{"formula": "δ-VO₅P", "xc": "r2SCAN shifted to the HSE06 gap", "long-wavelength refractive index": 1.94, "ε_∞": 3.76, "RI at 589 nm": 2.01, "Δn (long-wavelength limit)": 0.003, "Δn(589 nm)": 0.026, "Abbe number (ν_d)": 16}
{"formula": "SrIrF5", "sg": "C2/c", "case": "193Ir Mössbauer spectrum", "xc": "DFT-r2SCAN", "Ir isomer shift δ (vs. Ir metal) [mm/s]": -3.27}